1. F-for-O substitution in amorphous In-Ga oxide with 1 In to every 5 Ga, at an O site originally bonded to Ga at 1.84 Å, Ga at 1.84 Å, Ga at 1.92 Å: DFT-r2SCAN (remark: a learned potential made the glass; not checked against measurements; one site in one model; one of its charges may have a lower form; it settled at another place or with other bonds; includes a lasting rearrangement of the glass) E_CBM - E(+/-) -0.74 eV
2. self-trapped holes (a peroxide at charge +2) in amorphous In-Ga-Zn oxide (In:Ga:Zn = 2:3:1), on atoms within a few Å of an O site at the top of the valence band, originally bonded to Ga at 1.90 Å, Zn at 1.96 Å, In at 2.09 Å: HSE06 (relaxed in HSE06) (remark: a learned potential made the glass; not checked against measurements, and a related check on crystals missed; one site in one model) E_CBM - E(2+/0) 1.59 eV, E_CBM - E(2+/+) 1.09 eV, E(2+/0) - E_VBM 1.30 eV, E(2+/+) - E_VBM 1.80 eV
3. interstitial oxygen in amorphous indium gallium zinc oxide (In:Ga:Zn = 1:3:2), at a site where it rests at charge 0 as a peroxide ion, with O bonded to Ga at 1.94 Å, Ga at 2.12 Å, and O bonded to Zn at 2.02 Å, Ga at 2.16 Å, Zn at 2.19 Å: DFT-r2SCAN (remark: a learned potential made the glass; not checked against measurements, and a related check on crystals missed; a single hole may be bound too weakly; one site in one model; a lower form of another sort isn't counted) E_CBM - E(0/-) 1.53 eV, E_CBM - E(-/2-) 1.55 eV, E(0/-) - E_VBM 0.09 eV, E(-/2-) - E_VBM 0.08 eV
4. interstitial hydrogen in amorphous indium tin zinc oxide (In:Sn:Zn = 4:1:1), 150-atom sample no. 3: DFT-r2SCAN (remark: a learned potential made the glass; not checked against measurements; the RPA puts such levels lower in energy) charge transition level ε(+1/-1) below the CBM using the lowest-energy site of each charge state (-1 state restricted to the hydride) -1.51 eV
5. interstitial oxygen in amorphous indium gallium zinc oxide (In:Ga:Zn = 4:2:3), at a site where it rests at charge 0 as a peroxide ion, with O bonded to Zn at 1.91 Å, In at 2.18 Å, and O bonded to In at 2.22 Å, In at 2.28 Å, In at 2.31 Å: HISS (remark: a learned potential made the glass; not checked against measurements, and a related check on crystals missed; a single hole may be bound too weakly; one site in one model; a lower form of another sort isn't counted) E_CBM - E(0/-) 1.14 eV, E_CBM - E(-/2-) 1.89 eV, E(0/-) - E_VBM 1.91 eV, E(-/2-) - E_VBM 1.15 eV
6. rhombohedral barium titanium oxide in R3m, F substitutional on O: DFT-HSE06 (remark: the host's gap is unsure; this method missed its lab check) E_CBM - E(+/0) 0.62 eV
7. oxygen vacancy in amorphous tin–zinc oxide (Sn:Zn atomic ratio 1:1), mean over 3 sites with 1 Sn + 3 Zn around the O site: DFT-HSE06 (remark: a learned potential made the glass; not checked against measurements; the RPA puts such levels lower in energy; some of its traps are shallow in r2SCAN, and may ionise in a larger cell) E_CBM - E(2+/0) 0.07 eV, energy separation E_C − E_T for the +2/0 transition, each charge state having made any downhill hop -0.17 eV, +2/0 charge transition level below the conduction-band edge, without any site change between charge states 0.14 eV
8. interstitial H in amorphous In-Hf oxide (In:Hf = 5:1), mean over sites: HSE06 (relaxed in HSE06) (remark: a learned potential made the glass; not checked against measurements; the RPA puts such levels lower in energy; some of its traps are shallow in r2SCAN, and may ionise in a larger cell) E_CBM - E(+/-) -0.63 eV, energy separation E_C − E_T for the +1/-1 transition, each charge state having made any downhill hop -0.59 eV
9. self-trapped holes (a peroxide at charge +2) in amorphous Ga-Zn oxide (Ga:Zn = 1:1), on atoms within a few Å of an O site at the top of the valence band, originally bonded to Ga at 1.85 Å, Zn at 1.92 Å, Zn at 2.04 Å: HSE06 (relaxed in HSE06) (remark: a learned potential made the glass; not checked against measurements, and a related check on crystals missed; one site in one model; a lower form of another sort isn't counted) E_CBM - E(2+/+) 1.56 eV, E_CBM - E(+/0) 2.58 eV, E(2+/+) - E_VBM 1.61 eV, E(+/0) - E_VBM 0.59 eV
10. O on B's site beside O on N's site in free-standing monolayer h-BN: dielectric-dependent range-separated hybrid r²SCAN (remark: the same atoms are lower as another defect; the conduction band edge is a weakly bound state; such values missed their lab check) E_CBM - E(+/0) 6.66 eV, E_CBM - E(0/-) 1.76 eV
11. oxygen vacancy in amorphous indium–gallium oxide (In:Ga atomic ratio 2:1), mean over 3 sites with 2 In + 2 Ga around the O site: DFT-HSE06 (remark: a learned potential made the glass; not checked against measurements; the RPA puts such levels lower in energy; some of its traps are shallow in r2SCAN, and may ionise in a larger cell; leaves out sites that trap nothing; at some sites another trap is over 1 eV lower) E_CBM - E(2+/0) -0.55 eV
12. fluorine substituting for oxygen in amorphous InGaZnO4 generated with a cooling rate of 3 K/ps, at an O site originally bonded to Zn at 1.96 Å, Ga at 2.02 Å, In at 2.19 Å, In at 2.26 Å: HSE06 (relaxed in HSE06) (remark: a learned potential made the glass; not checked against measurements; one site in one model; one of its charges may have a lower form) E_CBM - E(+/-) -0.60 eV
13. O interstitial in amorphous Ga-Zn-O (Ga:Zn = 2:1), at a site where it rests at charge 0 as a peroxide ion, with O bonded to Ga at 1.95 Å, Zn at 2.03 Å, Ga at 2.03 Å, and O bonded to Ga at 1.99 Å, Zn at 2.22 Å: DFT-r2SCAN (remark: a learned potential made the glass; not checked against measurements, and a related check on crystals missed; a single hole may be bound too weakly; one site in one model; includes a lasting rearrangement of the glass; a lower form of another sort isn't counted; the holes would rather be in the valence band) E_CBM - E(-/2-) 1.95 eV, E(-/2-) - E_VBM -0.01 eV
14. interstitial oxygen in amorphous indium gallium zinc oxide (In:Ga:Zn = 5:1:3), at a site where it rests at charge 0 as a peroxide ion, with O bonded to Zn at 2.03 Å, In at 2.18 Å, In at 2.65 Å, and O bonded to In at 2.10 Å, In at 2.16 Å: HSE06 (relaxed in HSE06) (remark: a learned potential made the glass; not checked against measurements, and a related check on crystals missed; one site in one model) E_CBM - E(0/-) 0.55 eV